HSE06 fit to orders gives MgVO3 (space group Cmcm) (transition: Curie) a Curie–Weiss temperature ΘCW from a spin-model fit to HSE06 energies of magnetic orders of 8 K.
HSE gives Ba2 O7 Ta2 (space group Cmcm) a calculated minimum direct energy gap of 4.42 eV.
r²SCAN gives the (023) surface of Zr3S (space group Cmcm) a surface energy per unit area of 1.63 J m-2.
r²SCAN gives Al2 C1 V3 (space group P4_132) a theoretical density of 4.97 g/cm^3, an energy relative to competing phases of 26 meV atom⁻¹, a cohesive energy of 5.27 eV atom⁻¹ and a DOS at the Fermi level of 0.52 per eV per atom.